Calculated properties

α-cristobalite silica [P4₁2₁2], C_O center, 12.5% C by DD-r2SCANH => calculated maximum bandgap in the neighbourhood of the Fermi energy 7.282 eV, calculated highest occupied to lowest unoccupied eigenvalue gap 7.282 eV, total spin moment ms of the cell 2 μB, maximum local spin moment 0.885 μB; vs lab value: undoped SiO2 (quartz, P3121): band gap = 9.0 eV (approximate)
YV₂Al₄ [I4/mmm] by PET-OMat-S (machine-learned potential) => bulk elastic modulus 103 GPa
Ni2AuCu [I-4m2], (100) surface, 5.5 Å film by PBEsol+DMFT => maximum long-time d-shell magnetic moment in the paramagnetic phase 0.779 μB, largest unscreened (instantaneous) d-shell local moment 1.032 μB, quasiparticle mass enhancement 1/Z 6.413
TaNbW2C3 [R3m], Si substituting for C (site 3 of 3), 1 in 12 by HISS => density of states within about 0.4 eV of the Fermi energy 0.327 states/eV per atom
Ti3Ni3Ge2Si [P-62m], (10-10) surface, 5.3 Å film by PET-OMat-S (machine-learned potential) => surface energy σ 2.07 J/m^2
CaNiAl [Pbcm], (010) surface, 15.0 Å film by HSE => work function Φ 2.91 eV
Ti6CO2 [Pnnm], (001) surface, 17.8 Å film by r2SCAN+D3(BJ)-ATM => work function Φ 3.14 eV
CaHgSn, slab model of the (10-10) surface, about 8 Å thick, with Au for the outermost Hg by PBEsol+D3(BJ) => work function Φ 4.44 eV
Ta₂CrRu [Fm-3m], Mn_Ru center, 1 in 8 by TM (remark: doubtful: it includes the strain energy of another functional's geometry) => ΔE_sub 0.31 eV
Gd2Zr2O7 [Fd-3m], S substituting for O (next to 2 Zr), 1 in 28 by HISS => calculated maximum bandgap in the neighbourhood of the Fermi energy 4.988 eV, calculated highest occupied to lowest unoccupied eigenvalue gap 4.988 eV, total spin moment ms of the cell 56 μB, maximum local spin moment 6.941 μB
GdRhSi [Pnma], (110) face, 3.7 Å film by HISS => work function Φ 3.32 eV
Ta₂Se₃ [P2₁/m], (010) face, 5.0 Å film by PET-OMat-S (machine-learned potential) => surface energy σ 0.68 J/m^2